{"formula": "Hf0.6Y0.16Zr0.16Mg0.08O1.84 glass", "xc": "r²SCAN+rVV10", "remark": "a learned potential made the glass", "Cahill-Watson-Pohl minimum thermal conductivity at T = 300 K [W/(m K)]": 0.94, "high-temperature k_min from the Cahill model [W/(m K)]": 1.0, "longitudinal sound velocity [km/s]": 4.91, "transverse sound velocity v_t [km/s]": 2.58}
{"formula": "amorphous C46N30Si16B8 at 2.898 g/cm³", "xc": "r²SCAN+rVV10", "remark": "a learned potential made the glass; the alloy has partly unmixed", "Cahill-Watson-Pohl minimum thermal conductivity at T = 300 K [W/(m K)]": 1.8, "high-temperature k_min from the Cahill model [W/(m K)]": 3.2, "longitudinal sound velocity [km/s]": 11.6, "transverse sound velocity v_t [km/s]": 6.47}
{"formula": "amorphous Si95H5 at 2.381 g/cm³", "xc": "r²SCAN+rVV10", "remark": "a learned potential made the glass", "Cahill-Watson-Pohl minimum thermal conductivity at T = 300 K [W/(m K)]": 1.1, "high-temperature k_min from the Cahill model [W/(m K)]": 1.3, "longitudinal sound velocity [km/s]": 7.80, "transverse sound velocity v_t [km/s]": 4.41}
{"formula": "La0.58Nb0.42O1.92 glass", "xc": "r²SCAN+rVV10", "remark": "a learned potential made the glass", "Cahill-Watson-Pohl minimum thermal conductivity at T = 300 K [W/(m K)]": 0.74, "high-temperature k_min from the Cahill model [W/(m K)]": 0.80, "longitudinal sound velocity [km/s]": 4.41, "transverse sound velocity v_t [km/s]": 2.19}
{"formula": "aluminum silicon oxynitride glass (Al0.5Si0.5O0.7N0.7)", "xc": "r²SCAN+rVV10", "remark": "a learned potential made the glass", "Cahill-Watson-Pohl minimum thermal conductivity at T = 300 K [W/(m K)]": 1.5, "high-temperature k_min from the Cahill model [W/(m K)]": 2.0, "longitudinal sound velocity [km/s]": 8.52, "transverse sound velocity v_t [km/s]": 4.83}
{"formula": "In0.67Sn0.18Zn0.09Al0.06O1.55 glass", "xc": "r²SCAN+rVV10", "remark": "a learned potential made the glass", "Cahill-Watson-Pohl minimum thermal conductivity at T = 300 K [W/(m K)]": 0.94, "high-temperature k_min from the Cahill model [W/(m K)]": 1.1, "longitudinal sound velocity [km/s]": 5.15, "transverse sound velocity v_t [km/s]": 2.62}
{"formula": "amorphous Si90Zr10 oxynitride with 42% N", "xc": "r²SCAN+rVV10", "remark": "a learned potential made the glass", "Cahill-Watson-Pohl minimum thermal conductivity at T = 300 K [W/(m K)]": 1.3, "high-temperature k_min from the Cahill model [W/(m K)]": 1.7, "longitudinal sound velocity [km/s]": 7.71, "transverse sound velocity v_t [km/s]": 4.39}
{"formula": "Se0.54Sb0.27Ge0.19 glass", "xc": "r²SCAN+rVV10", "remark": "a learned potential made the glass; its conductivities tend to be high", "Cahill-Watson-Pohl minimum thermal conductivity at T = 300 K [W/(m K)]": 0.29, "high-temperature k_min from the Cahill model [W/(m K)]": 0.29, "longitudinal sound velocity [km/s]": 2.38, "transverse sound velocity v_t [km/s]": 1.31}
{"formula": "amorphous Al67Si27Zr6 oxide", "xc": "r²SCAN+rVV10", "remark": "a learned potential made the glass", "Cahill-Watson-Pohl minimum thermal conductivity at T = 300 K [W/(m K)]": 1.3, "high-temperature k_min from the Cahill model [W/(m K)]": 1.7, "longitudinal sound velocity [km/s]": 7.13, "transverse sound velocity v_t [km/s]": 4.06}
{"formula": "Ge0.44Se0.34Si0.22 glass", "xc": "r²SCAN+rVV10", "remark": "a learned potential made the glass; its conductivities tend to be high", "Cahill-Watson-Pohl minimum thermal conductivity at T = 300 K [W/(m K)]": 0.52, "high-temperature k_min from the Cahill model [W/(m K)]": 0.54, "longitudinal sound velocity [km/s]": 3.83, "transverse sound velocity v_t [km/s]": 2.20}
{"formula": "Te0.36Si0.3Ge0.18Se0.16 glass", "xc": "r²SCAN+rVV10", "remark": "a learned potential made the glass; its conductivities tend to be high", "Cahill-Watson-Pohl minimum thermal conductivity at T = 300 K [W/(m K)]": 0.32, "high-temperature k_min from the Cahill model [W/(m K)]": 0.33, "longitudinal sound velocity [km/s]": 2.74, "transverse sound velocity v_t [km/s]": 1.52}
{"formula": "Si0.89Mg0.11Ox glass", "xc": "r²SCAN+rVV10", "remark": "a learned potential made the glass", "Cahill-Watson-Pohl minimum thermal conductivity at T = 300 K [W/(m K)]": 1.1, "high-temperature k_min from the Cahill model [W/(m K)]": 1.2, "longitudinal sound velocity [km/s]": 5.92, "transverse sound velocity v_t [km/s]": 3.58}
{"formula": "Ge0.46Se0.37Si0.17 glass", "xc": "r²SCAN+rVV10", "remark": "a learned potential made the glass; its conductivities tend to be high", "Cahill-Watson-Pohl minimum thermal conductivity at T = 300 K [W/(m K)]": 0.47, "high-temperature k_min from the Cahill model [W/(m K)]": 0.49, "longitudinal sound velocity [km/s]": 3.54, "transverse sound velocity v_t [km/s]": 2.04}
{"formula": "Si0.77C0.15H0.08 glass (mass density 2.190 g cm⁻³)", "xc": "r²SCAN+rVV10", "remark": "a learned potential made the glass", "Cahill-Watson-Pohl minimum thermal conductivity at T = 300 K [W/(m K)]": 1.1, "high-temperature k_min from the Cahill model [W/(m K)]": 1.4, "longitudinal sound velocity [km/s]": 7.49, "transverse sound velocity v_t [km/s]": 4.58}
{"formula": "Te0.65Ge0.35 glass", "xc": "r²SCAN+rVV10", "remark": "a learned potential made the glass; its conductivities tend to be high", "Cahill-Watson-Pohl minimum thermal conductivity at T = 300 K [W/(m K)]": 0.27, "high-temperature k_min from the Cahill model [W/(m K)]": 0.27, "longitudinal sound velocity [km/s]": 2.40, "transverse sound velocity v_t [km/s]": 1.32}
{"formula": "amorphous Al61La25Ti14 oxide", "xc": "r²SCAN+rVV10", "remark": "a learned potential made the glass", "Cahill-Watson-Pohl minimum thermal conductivity at T = 300 K [W/(m K)]": 1.1, "high-temperature k_min from the Cahill model [W/(m K)]": 1.3, "longitudinal sound velocity [km/s]": 6.10, "transverse sound velocity v_t [km/s]": 3.18}
{"formula": "amorphous Al57Si23K20 oxide", "xc": "r²SCAN+rVV10", "remark": "a learned potential made the glass; the cells have voids", "Cahill-Watson-Pohl minimum thermal conductivity at T = 300 K [W/(m K)]": 1.0, "high-temperature k_min from the Cahill model [W/(m K)]": 1.2, "longitudinal sound velocity [km/s]": 5.79, "transverse sound velocity v_t [km/s]": 3.32}
{"formula": "Al0.47Hf0.2Zr0.19Si0.14O1.77 glass", "xc": "r²SCAN+rVV10", "remark": "a learned potential made the glass", "Cahill-Watson-Pohl minimum thermal conductivity at T = 300 K [W/(m K)]": 1.2, "high-temperature k_min from the Cahill model [W/(m K)]": 1.4, "longitudinal sound velocity [km/s]": 6.07, "transverse sound velocity v_t [km/s]": 3.28}
{"formula": "amorphous Sn76Zn14In10 oxide", "xc": "r²SCAN+rVV10", "remark": "a learned potential made the glass", "Cahill-Watson-Pohl minimum thermal conductivity at T = 300 K [W/(m K)]": 0.98, "high-temperature k_min from the Cahill model [W/(m K)]": 1.1, "longitudinal sound velocity [km/s]": 5.27, "transverse sound velocity v_t [km/s]": 2.72}
{"formula": "Al0.5La0.3Y0.13Ti0.07O1.54 glass", "xc": "r²SCAN+rVV10", "remark": "a learned potential made the glass", "Cahill-Watson-Pohl minimum thermal conductivity at T = 300 K [W/(m K)]": 0.97, "high-temperature k_min from the Cahill model [W/(m K)]": 1.1, "longitudinal sound velocity [km/s]": 5.56, "transverse sound velocity v_t [km/s]": 2.86}
{"formula": "In0.58Ga0.24Mg0.18O1.41 glass", "xc": "r²SCAN+rVV10", "remark": "a learned potential made the glass", "Cahill-Watson-Pohl minimum thermal conductivity at T = 300 K [W/(m K)]": 0.98, "high-temperature k_min from the Cahill model [W/(m K)]": 1.1, "longitudinal sound velocity [km/s]": 5.38, "transverse sound velocity v_t [km/s]": 2.73}
{"formula": "amorphous In88W12 oxide", "xc": "r²SCAN+rVV10", "remark": "a learned potential made the glass", "Cahill-Watson-Pohl minimum thermal conductivity at T = 300 K [W/(m K)]": 0.83, "high-temperature k_min from the Cahill model [W/(m K)]": 0.91, "longitudinal sound velocity [km/s]": 4.57, "transverse sound velocity v_t [km/s]": 2.30}
{"formula": "Ge0.75Nb0.18Bi0.07O2.06 glass", "xc": "r²SCAN+rVV10", "remark": "a learned potential made the glass; the cells have voids", "Cahill-Watson-Pohl minimum thermal conductivity at T = 300 K [W/(m K)]": 0.64, "high-temperature k_min from the Cahill model [W/(m K)]": 0.67, "longitudinal sound velocity [km/s]": 3.61, "transverse sound velocity v_t [km/s]": 2.06}
{"formula": "glassy Zn₀.₅₆Sn₀.₃₄W₀.₁Ox", "xc": "r²SCAN+rVV10", "remark": "a learned potential made the glass", "Cahill-Watson-Pohl minimum thermal conductivity at T = 300 K [W/(m K)]": 0.92, "high-temperature k_min from the Cahill model [W/(m K)]": 1.0, "longitudinal sound velocity [km/s]": 4.87, "transverse sound velocity v_t [km/s]": 2.47}